A freestanding sheet of NbS₂ was studied in PBE+D3(BJ), where its calculated band gap equals 0.00 eV.
Within PBEsol, Fe₄CoNiPt₂ (Pmmm, No. 47) (SL with (m, n) = (2, 2)) (remark: doubtful) is found to have a net magnetic moment μ of 1.70 μ_B/atom.
Within SevenNet-0 (machine-learned potential), CoNiAg₂Cu₄ (P4/nmm, No. 129) (SL with (m, n) = (2, 2)) is found to have a bulk modulus K of 124 GPa.
In₂Ga₂Sb₃P (P4̄2m, No. 111) (SL with (m, n) = (2, 2)) was studied in r2SCAN, where its formation enthalpy equals -0.23 eV per atom.
Within HSE06, a freestanding sheet of CoO₂ is found to have a net magnetic moment μ of 0.33 μ_B/atom.
Within PBE, ZrN (P6₃/mmc, No. 194) is found to have a formation enthalpy of -1.71 eV per atom. As measured, ZrN (Fm-3m) has a formation enthalpy of -87 kcal/mol (298 K).
Within GFN1-xTB (tight binding), a freestanding sheet of GeC (bilayer, 180° twist, C on top of Ge) is found to have a calculated band gap of 1.99 eV.
Within MACE-MPA-0 (machine-learned potential), Zr₂CSe MAX phase (P6₃/mmc, No. 194) is found to have an elastic stiffness coefficient c44 of 92.06 GPa, a max. Γ phonon freq. (computed cell) of 454.3 1/cm, a ν_H of 0.255, a polycrystalline longitudinal elastic wave velocity v_l of 6.274 km s⁻¹, an aggregate shear-wave velocity V_S of 3.598 km s⁻¹ and a θ_D^el of 466.1 K.
CuAu-ordered Ga₂AsP (SL with (m, n) = (1, 1)) was studied in GFN1-xTB (tight binding), where its Voigt–Reuss–Hill shear modulus equals 33.24 GPa, its polycrystalline Young's modulus (Hill) equals 84.76 GPa, its ν_H equals 0.275, its Vickers hardness (empirical model) equals 5.019 GPa, its polycrystalline longitudinal elastic wave velocity v_l equals 4.935 km s⁻¹ and its aggregate shear-wave velocity V_S equals 2.749 km s⁻¹.
A freestanding sheet of GeSb₂Te₄ (bilayer, 180° twist, Te on top of Sb) was studied in rev-vdW-DF2 (remark: doubtful), where its work function Φ equals 4.39 eV.
Co3Si2 (P-6m2) was studied in PBE (remark: doubtful: it includes the strain energy of another functional's geometry), where its formation enthalpy equals -0.30 eV per atom.
Within LAK, AlGaP₂ (P4̄m2, No. 115) (SL with (m, n) = (1, 1)) is found to have an atomic volume of 20.9 A^3/atom.
Within PBEsol, L12 Fe3Pt (Pm-3m) is found to have a net magnetic moment μ of 2.00 μ_B/atom. In experiments on it, the saturation moment per atom is 2.2 μB (Cu3Au (L1_2) type, ordered, extrapolated to 0 K, magnetization).
A freestanding sheet of MoSeTe (bilayer, 180° twist, Te on top of Mo) was studied in vdW-DF (remark: doubtful), where its E_vac − E_VBM equals 5.72 eV.
Within PBE+D3(BJ), a freestanding sheet of CdI₂ (two monolayers stacked with a 180° twist, iodine above deeper-lying iodine) is found to have an interlayer binding energy of the bilayer of 0.213 J/m^2.
CoNiCu2Al4 (P4/mmm) (2 + 2 superlattice) was studied in PBE (remark: doubtful), where its net magnetic moment μ equals 0.06 μ_B/atom.
Within RPBE, LiNbO3-type LiTaO₃ is found to have a m_e* of 1.01 mₑ.
Within WC, CdMg₃Se₂S₂ (Cm, No. 8) (SL with (m, n) = (1, 1)) is found to have a directionally averaged hole effective mass (harmonic mean) of 0.542 mₑ.
CsRbO₂ (Pmmn, No. 59) (SL with (m, n) = (1, 1)) was studied in PBEsol, where its directionally averaged hole effective mass (harmonic mean) equals 2.173 mₑ.
Within PBE, Hf2ZrTiO8 (P-4m2) (1 + 1 superlattice) (remark: doubtful) is found to have a directionally averaged hole effective mass (harmonic mean) of 1.159 mₑ.
A freestanding sheet of CaCl₂ (bilayer, parallel stacking, Cl over Ca) was studied in PBE+D3(BJ), where its a-axis lattice constant equals 4.087 Å, its mean NN distance equals 2.743 Å, its thickness d from the bottommost to the topmost atom equals 8.474 Å and its centre-to-centre interlayer spacing equals 5.665 Å.
A freestanding sheet of InGaSe₂ (180°-twisted bilayer with Se in the hollow position) was studied in HSEsol, where its calculated band gap equals 1.69 eV.
A freestanding sheet of TiSe₂ was studied in PBE, where its E_vac − E_VBM equals 6.05 eV.
SiGeC₆ (P4̄m2, No. 115) (SL with (m, n) = (1, 1)) was studied in GFN1-xTB (tight binding), where its atomic volume equals 8.4 A^3/atom.